Al₃B₃N₅P (space group Cm, monoclinic)
functional: HSE06+D3
unit cell dimension a: 14.07 Å
lattice constant b: 2.940 Å
unit cell dimension c: 7.019 Å

LaZnIn (space group P6₃mc, hexagonal), substitutional tin on the indium site, sublattice concentration 1/8
functional: r²SCAN
unit cell dimension a: 4.771 Å
unit cell dimension c: 7.851 Å
mean distance between the dopant and its 3 nearest neighbours: 2.838 Å
change in average atomic volume: -0.012 %

PbO (space group I4/m, tetragonal), substitutional bismuth on the lead site, sublattice concentration 1/12
functional: r2SCAN+rVV10
unit cell dimension a: 10.06 Å
unit cell dimension c: 3.455 Å
mean distance between the dopant and its 3 nearest neighbours: 2.117 Å
change in average atomic volume: -2.479 %

Y₂PTe (space group R3̄m, rhombohedral)
functional: r²SCAN
unit cell dimension a: 4.125 Å
unit cell dimension c: 21.14 Å

NiBi (space group Cmcm, orthorhombic), substitutional manganese on the nickel site, sublattice concentration 1/12
functional: r²SCAN
unit cell dimension a: 3.759 Å
lattice constant b: 10.04 Å
unit cell dimension c: 4.044 Å
mean distance between the dopant and its 9 nearest neighbours: 2.833 Å
change in average atomic volume: 2.143 %

Mg₂Cd₄Zn₂PTe₇ (space group R3m, rhombohedral), intermediate pair
functional: r²SCAN
unit cell dimension a: 8.874 Å
unit cell dimension c: 44.60 Å
minimum P–P separation: 6.098 Å

MoSi2-type Ti₂Pd
functional: r²SCAN
unit cell dimension a: 3.101 Å
unit cell dimension c: 9.939 Å
measured: a = 3.095 Å (MoSi2 type)

TiRu2Pt2Al3 (space group P4mm), Au substituting for Ru (next to 4 Al, 1 Pt, 5 Ru and 4 Ti), 1 in 8
functional: r²SCAN
unit cell dimension a: 3.100 Å
unit cell dimension c: 11.87 Å
mean distance between the dopant and its 14 nearest neighbours: 2.870 Å
change in average atomic volume: 1.127 %